DFT results

crystal	symmetry	system	theory	calculated smallest direct gap [eV]
Ca<sub>3</sub>Sb<sub>2</sub>S<sub>4</sub>Te<sub>2</sub>	R-3m, #166	ε<sub>biax</sub> = -0.75% in the (0001) plane	rVV10	1.082
SrCuAgGeS<sub>3</sub>Se	P1, #1	-	optB88-vdW	0.754
Ca<sub>2</sub>MgO<sub>3</sub>	Immm, #71	P = 4.5 GPa	HSE06	6.130
MgCu<sub>2</sub>HfTe<sub>4</sub>	I-42m, #121	ε<sub>biax</sub> = -1% in the (001) plane	HSE06	1.773